Calculated properties

DFT-HSE06 gives the hafnium-germanium pair (Hf_Y–Ge_Y) in bixbyite yttrium(III) oxide (in its lowest form at each charge) (remark: the supercell may bias an open shell's anisotropy; its two charges lie on unlike sites or axes; not checked against measurements) a transition level above the valence band top at a hydrostatic volume change of -1.5% (0/-1) of 4.886 eV, a transition level above the valence band top at a hydrostatic volume change of +1.5% (0/-1) of 4.761 eV, a transition level above the valence band top at -2% biaxial strain in the (001) plane in the most favourable orientation (0/-1) of 4.856 eV, a transition level above the valence band top at +2% biaxial strain in the (001) plane in the most favourable orientation (0/-1) of 4.686 eV, a transition level above the valence band top at -1% strain under uniaxial stress along [110] in the most favourable orientation (0/-1) of 4.821 eV and a transition level above the valence band top at +1% strain under uniaxial stress along [110] in the most favourable orientation (0/-1) of 4.784 eV. DFT-r2SCAN predicts that an α-In2Se3-type monolayer of AlInSe2Te (Se-Al-Te-In-Se from the bottom) (the polar form is the one with its fourfold metal below, in a form with sixfold metals and the middle anion off-centre, on its own relaxed lattice) (remark: not checked against measurements) has an energy relative to the polar form of -2.38 meV per 5-atom cell. rev-vdW-DF2 with HSE06 band edges predicts that lithium replacing dysprosium (Li_Dy) in dysprosium(III) oxide in Ia3̄, cubic (on the 8a site with 6 O neighbours at a mean 2.28 Å, with the pure elements as reservoirs) (remark: the guest's 4f shell is frozen; not checked against measurements) has a formation energy with Fermi level in mid gap of 6.00 eV and a most stable charge with Fermi level in mid gap of -2 e. optB88-vdW//rev-vdW-DF2 predicts that MoO₂Br₂* → MoOBr₂* + O* on Mo(110) already carrying 10.7 × 10¹⁴ Si adatoms/cm² (1.12 nm² cell) (remark: the same calculation in rev-vdW-DF2 missed its lab check on clean surfaces' barriers) has an energy of the transition state relative to the gas-phase reactant of -1.65 eV.